DFT results

baddeleyite-type HfO₂, Sr_Hf–V_O center, charge -1, spin 1/2, on the O site with 3 Hf at a mean 2.08 Å, about C1 symmetry, nucleus: O with 3 Hf at 2.05 to 2.16 Å, 3.72 Å from the atom with the most spin | DD-PBE0 on HSE06 geometries | ¹⁷O isotropic hyperfine coupling constant: -9.91 MHz | uniaxial hyperfine constant b of the oxygen-17 nucleus (A∥ = a + 2b): -1.59 MHz | C_Q(¹⁷O): 1.51 MHz | spin-up minus spin-down electron count in the atom's Voronoi cell: 0.041 electrons